{"formula": "BaIrBe", "sg": "P4/nmm", "xc": "r²SCAN+rVV10", "density [g cm⁻³]": 8.62, "decomposition energy (negative if stable) [meV/atom]": 232, "E_coh [eV/atom]": 4.74, "N(E_F) [per eV per atom]": 0.42}